DFT results

crystal; symmetry; case; functional; result
hexagonal Ge2 Mn3 Sn1; P6/mmm; -; vdW-DF-C09; "DOS within ~0.2 eV of EF 0.491 states/eV per atom; electron spin polarization in an energy window around EF -24.57 %; maximum local spin moment 2.002 μ_B"
hexagonal Cu1 Sn1 Zr1; P63mc; (0001) biaxial strain, ε∥ = +1.5%, ε⊥ = 0; MGGAC; DOS within ~0.2 eV of EF 0.344 states/eV per atom
Sr2LaCu; P4mm; -; r²SCAN+SOC; DOS within ~0.2 eV of EF 1.147 states/eV per atom
Co4Zn; I4/m; at 16 GPa; DFT (PBEsol); "DOS within ~0.2 eV of EF 1.118 states/eV per atom; electron spin polarization in an energy window around EF -63.08 %; maximum local spin moment 1.444 μ_B"